Simulation summary

Q: What does r2SCAN meta-GGA give for Ag2ZnAlTe4 (Ama2)?
A: The near-Fermi-level density of states (DOS, window half-width ≈ 0.4 eV) is 0.334 states/eV per atom and the relative energy vs. I-4 ordering is 12.00 meV per atom.

Q: What does HSE06 hybrid DFT give for ZrB12 (Fm-3m) (+2% biaxial strain in the (001) plane, other dimensions held)?
A: The near-Fermi-level density of states (DOS, window half-width ≈ 0.4 eV) is 0.089 states/eV per atom, the strain energy Es is 11.38 meV per atom and the average in-plane normal stress (+ tensile, − compressive) is 11.40 GPa.